Relaxed structures from a DFT study of HNMe2 adsorbed on a free monolayer of MoSe2

They can include metastable forms and reference structures, such as a clean host or a free molecule. Learned potentials proposed many of the starting structures, and made any amorphous part.

A slab (C2H7Mo16NSe32), relaxed in r2SCAN+rVV10 with the first atom held:
58
Lattice="13.2216 0 0 -6.6108 11.4502 0 0 0 24" pbc="T T F"
Se 1.653 0.954 5
Se 8.264 0.949 5.002
Se 4.956 0.951 5.003
Se 11.571 0.951 5.003
Se 0.002 3.811 5.001
Se 3.303 3.81 5.001
Se 6.612 3.811 4.999
Se 9.915 3.811 4.999
Se -1.651 6.676 4.998
Se 1.653 6.674 5.002
Se 4.956 6.676 4.998
Se 8.264 6.675 4.998
Se -3.302 9.537 4.996
Se 0.001 9.538 5.002
Se 3.304 9.538 5.002
Se 6.607 9.537 4.996
Mo -4.958 10.491 6.647
Mo 0.002 1.904 6.662
Mo 3.303 1.904 6.663
Mo 6.611 1.904 6.658
Mo 9.916 1.904 6.658
Mo -1.653 4.768 6.652
Mo 1.653 4.766 6.659
Mo 4.958 4.767 6.652
Mo 8.264 4.766 6.655
Mo -3.305 7.63 6.654
Mo 0 7.63 6.658
Mo 3.306 7.629 6.658
Mo 6.61 7.63 6.654
Mo -1.652 10.492 6.657
Mo 1.653 10.492 6.659
Mo 4.958 10.492 6.657
Se 1.653 0.941 8.312
Se 4.959 0.949 8.316
Se 11.568 0.949 8.315
Se 8.264 0.951 8.315
Se -0.003 3.816 8.312
Se 3.308 3.816 8.312
Se 6.609 3.814 8.312
Se 9.918 3.814 8.312
Se -1.654 6.674 8.311
Se 1.653 6.675 8.315
Se 4.959 6.674 8.311
Se 8.264 6.676 8.309
Se -3.309 9.539 8.31
Se -0.001 9.537 8.314
Se 3.307 9.537 8.314
Se 6.614 9.539 8.31
N 1.654 2.678 11.022
H -0.431 2.553 11.145
H 0.422 1.009 11.217
H 2.934 1.042 11.191
H 3.741 2.612 11.174
H 1.646 3.671 11.221
C 0.452 2.052 11.544
C 2.867 2.075 11.545
H 0.396 2.059 12.644
H 2.909 2.055 12.646

A slab (C2H7Mo16NSe32), relaxed in r2SCAN+rVV10 with the first atom held:
58
Lattice="13.2216 0 0 -6.6108 11.4502 0 0 0 24" pbc="T T F"
Se 1.653 0.954 5
Se 4.962 0.953 4.997
Se 8.265 0.953 4.996
Se 11.575 0.954 4.999
Se 0.003 3.816 5.002
Se 3.307 3.82 4.998
Se 6.614 3.818 4.998
Se 9.921 3.821 4.996
Se -1.649 6.681 5.001
Se 1.656 6.681 5.002
Se 4.959 6.681 4.998
Se 8.269 6.681 4.997
Se -3.303 9.543 5.002
Se 0.003 9.542 5.001
Se 3.311 9.544 5.003
Se 6.613 9.546 5
Mo 9.919 1.91 6.648
Mo 0.003 1.908 6.662
Mo 3.309 1.909 6.65
Mo 6.614 1.909 6.653
Mo -1.649 4.772 6.657
Mo 1.656 4.772 6.657
Mo 4.961 4.772 6.654
Mo 8.267 4.772 6.653
Mo -3.302 7.634 6.657
Mo 0.003 7.635 6.659
Mo 3.309 7.635 6.657
Mo 6.614 7.634 6.651
Mo -4.956 10.498 6.659
Mo -1.649 10.497 6.657
Mo 1.656 10.497 6.657
Mo 4.963 10.499 6.662
Se 1.661 0.956 8.311
Se 4.961 0.957 8.31
Se 8.269 0.957 8.31
Se 11.566 0.96 8.312
Se 0.003 3.819 8.315
Se 3.309 3.815 8.311
Se 6.614 3.818 8.309
Se 9.919 3.815 8.31
Se -1.65 6.68 8.314
Se 1.657 6.68 8.314
Se 4.964 6.681 8.311
Se 8.265 6.68 8.311
Se -3.302 9.543 8.314
Se 0.003 9.544 8.314
Se 3.308 9.543 8.315
Se 6.616 9.539 8.312
N 13.094 0.088 11.033
H 0.87 1.922 11.18
H -0.892 2.018 11.218
H 5.334 9.795 11.177
H -5.886 11.027 11.229
H 4.421 11.306 11.221
C -0.031 1.438 11.56
C 5.338 10.817 11.56
H -0.016 1.479 12.66
H 5.311 10.781 12.661

A slab (C2H7Mo16NSe32), relaxed in r2SCAN+rVV10 with the first atom held:
58
Lattice="13.2216 0 0 -6.6108 11.4502 0 0 0 24" pbc="T T F"
Se 1.653 0.954 5
Se 4.958 0.955 5
Se 8.263 0.956 4.998
Se 11.568 0.955 4.997
Se -0.001 3.819 5
Se 3.305 3.818 5.001
Se 6.611 3.818 5.001
Se 9.916 3.819 5.001
Se -1.654 6.68 5.001
Se 1.651 6.68 4.999
Se 4.959 6.68 4.999
Se 8.264 6.68 5.001
Se -3.305 9.542 5.001
Se -0.002 9.542 4.999
Se 3.306 9.543 4.995
Se 6.61 9.542 4.998
Mo -0.001 1.909 6.654
Mo 3.305 1.909 6.657
Mo 6.61 1.91 6.656
Mo 9.917 1.909 6.654
Mo -1.653 4.772 6.657
Mo 1.652 4.772 6.657
Mo 4.958 4.772 6.656
Mo 8.263 4.772 6.658
Mo -3.306 7.634 6.658
Mo 0 7.634 6.657
Mo 3.304 7.636 6.652
Mo 6.61 7.636 6.656
Mo -4.959 10.496 6.655
Mo -1.653 10.497 6.657
Mo 1.653 10.496 6.651
Mo 4.957 10.497 6.655
Se 1.65 0.954 8.312
Se 4.958 0.955 8.313
Se 8.264 0.953 8.31
Se 11.57 0.951 8.311
Se -0.001 3.816 8.312
Se 3.305 3.818 8.313
Se 6.61 3.817 8.313
Se 9.917 3.815 8.313
Se -1.653 6.68 8.314
Se 1.654 6.683 8.312
Se 4.956 6.682 8.312
Se 8.262 6.682 8.314
Se -3.307 9.543 8.313
Se 0.003 9.543 8.312
Se 3.306 9.544 8.309
Se 6.606 9.546 8.312
N 4.772 10.426 11.094
H 10.275 0.747 11.222
H 3.953 8.514 11.236
H 2.711 10.712 11.218
H 5.718 8.566 11.251
H 5.63 10.913 11.323
C 4.818 9.07 11.61
C 3.63 11.172 11.593
H 4.799 9.017 12.71
H 3.567 11.197 12.693

A slab (C2H7Mo16NSe32), relaxed in r2SCAN+rVV10 with the first atom held:
58
Lattice="13.2216 0 0 -6.6108 11.4502 0 0 0 24" pbc="T T F"
Se 1.653 0.954 5
Se 4.958 0.956 5.003
Se 8.263 0.956 5.003
Se 11.569 0.957 5.001
Se 0 3.82 5.003
Se 3.305 3.82 5.003
Se 6.611 3.819 5.004
Se 9.916 3.82 5.003
Se -1.653 6.681 5.005
Se 1.652 6.681 5.004
Se 4.956 6.681 5.002
Se 8.264 6.681 5.003
Se -3.306 9.543 5.002
Se 0 9.543 5.004
Se 3.304 9.543 5.002
Se 6.611 9.544 4.998
Mo 0.001 1.91 6.657
Mo 3.304 1.91 6.656
Mo 6.611 1.91 6.66
Mo 9.916 1.911 6.659
Mo -1.653 4.773 6.661
Mo 1.652 4.773 6.66
Mo 4.958 4.773 6.66
Mo 8.263 4.773 6.66
Mo -3.306 7.637 6.66
Mo 0 7.635 6.661
Mo 3.305 7.635 6.66
Mo 6.61 7.637 6.655
Mo -4.96 10.497 6.659
Mo -1.654 10.497 6.659
Mo 1.653 10.498 6.66
Mo 4.958 10.497 6.655
Se 1.654 0.952 8.314
Se 4.956 0.956 8.315
Se 8.264 0.956 8.316
Se 11.569 0.955 8.313
Se 0.001 3.816 8.316
Se 3.305 3.817 8.315
Se 6.611 3.819 8.316
Se 9.915 3.818 8.316
Se -1.654 6.683 8.317
Se 1.653 6.681 8.317
Se 4.96 6.684 8.315
Se 8.261 6.683 8.315
Se -3.31 9.547 8.317
Se -0.002 9.544 8.316
Se 3.308 9.544 8.315
Se 6.612 9.545 8.312
N -5.177 10.465 11.105
H 0.282 0.76 11.198
H 5.975 10.703 11.198
H 7.27 8.536 11.254
H -4.189 8.631 11.297
H -4.335 10.975 11.341
C -5.106 9.115 11.636
C -6.343 11.188 11.581
H -5.141 9.073 12.736
H -6.422 11.223 12.679
